| crystal | symmetry | system | functional | result | lab value |
|---|---|---|---|---|---|
| CaZn3O4 | Amm2 | - | PBE | Debye temperature from elastic wave velocities 338.5 K | - |
| zinc-blende ZnO | - | - | HSE06@PBE | theoretical minimum direct energy gap 2.399 eV | band gap = 3.27 eV (zinc blende) |
| triclinic Co4O8SiTi | P1 | - | PBE+U | formation enthalpy -2.17 eV/atom | - |
| orthorhombic B2GaN4Sc | Amm2 | -0.5% strain applied along the [010] axis | AM05 | strain energy 0.282 meV per atom; tension-positive uniaxial stress -1.824 GPa | - |